With r2SCAN+rVV10, we obtain for a Hf_Ta center in Ba2TiTaO6 in Fm-3m (site fraction 1/4) a density of states within about 0.4 eV of the Fermi energy of 0.214 states/eV per atom.
With PBEsol, we obtain for a (110) slab of TiMnFeAl in F-43m (4.1 Å thick film) (remark: doubtful) a net spin moment of 0.75 μB/atom.
Calculations on VMo3B4 in Pm with optB88-vdW (remark: doubtful: it includes the strain energy of another functional's geometry) yield a ΔE_mix vs. Pnma VB and Pnma MoB of -10.43 meV atom⁻¹.
With r2SCAN+rVV10, we obtain for a Zr_Hf center (site 1 of 3) in Hf5RuZn4 in P4/mmm (site fraction 1/20) a calculated energy separation between the highest filled and lowest empty states of 0.000 eV.
Calculations on a neutral Te_i center in BeZnSeTe in Pmm2 (32-atom supercell) with HSE06 yield a calculated max. energy gap near EF of 2.273 eV and a calculated energy separation between the highest filled and lowest empty states of 2.273 eV.
Calculations on a Co_Cu center in PdCu2In in P4/mmm (site fraction 1/16) with HSE06 yield a substitutional energy of 0.06 eV.
With r²SCAN, we obtain for MgPb7Se8 in C2/m an electron effective mass of 0.20 mₑ.
In the lab, La2O3 (P-3m1) shows an electron affinity of 1.9 eV. Calculations on a (10-11) slab of hexagonal lanthanum oxide in P-3m1 (8.9 Å thick film) with PBEsol yield an E_vac − E_CBM of 0.97 eV.
With HSE06, we obtain for a neutral Zr-on-Bi antisite (site 2 of 2) in CaBi2ZrO6 in R3 (30-atom cell) (remark: doubtful: differences from other cells or methods may come from unequal k-meshes, smearings or other settings) a maximum site-projected spin moment of 0.209 μ_B.
With optB88-vdW, we obtain for a Pd_Ni center in LaIr3Ni2 in P6/mmm (site fraction 1/12) a density of states within about 0.4 eV of the Fermi energy of 0.933 states/eV per atom.
With LDA, we obtain for Mo3Ga4 in Immm a density of states within about 0.4 eV of the Fermi energy of 0.585 states/eV per atom.
With PBEsol, we obtain for MgIn2 in Cm a density of states within about 0.2 eV of the Fermi energy of 0.437 states/eV per atom.